Simulation summary

InAl2P2As (P3m1) was studied in SevenNet-0 (machine-learned potential), where its bulk modulus B equals 70 GPa.
Sn3Ge2Si (P3m1) was studied in PBEsol, where its formation energy per atom equals 0.12 eV/atom.
A neutral W-on-Mo antisite (site 2 of 2) in NbWMo2S8 (Pmm2) (24-atom cell) was studied in rev-vdW-DF2, where its density of electronic states g(E) within roughly 0.4 eV on either side of the Fermi level equals 0.236 states/eV per atom.
A bromine-for-sulfur substitution in ordered GaTe0.25S0.25Se0.5 (#156) (sublattice concentration 1/4) was studied in PBE+D3(BJ), where its substitution energy E_sub equals 0.89 eV.
ordered Mg0.5Zn0.5O(11-20) surface (#160) (4.9 Å thick film) was studied in PBE, where its IP equals 5.47 eV.
CoPdAs (#62) was studied in PBE, where its unit-cell edge length a equals 6.515 Å, its unit cell dimension b equals 3.685 Å, its c-axis length equals 6.925 Å, its crystallographic density Dx equals 9.600 g/cm3, its average nearest-neighbor distance equals 2.392 Å and its min. internuclear distance equals 2.307 Å.
Within PBE, a neutral potassium-site vacancy in antifluorite potassium monoxide (supercell size: 48 atoms, chemical potential limit: K-rich) (remark: doubtful: it includes the strain energy of another functional's geometry) is found to have an E_f of 1.45 eV.
Co6Fe4NiPt (#42) was studied in PBEsol, where its average volume per atom equals 11.2 A^3/atom.